- perovskite SrTiO₃ with 2 substitutional N_O and 1 V_O in 8 formula units, lowest arrangement found, stress-free, space group P1, pseudocubic axes a ≤ b ≤ c: DFT (LDA) (remark: the same calculation in r2SCAN+rVV10 missed its lab check; functionals disagree on whether it's polar; the cell is polar, so this may be a frozen ferroelectric's response; omits the quantum motion that keeps real SrTiO3 non-polar) frequency of the soft mode polarized along a 106 cm⁻¹, soft-mode wavenumber along c 99 cm⁻¹, soft-mode fraction of the ionic dielectric constant along a 0.15, relative contribution of the soft mode to the lattice dielectric constant along c 0.10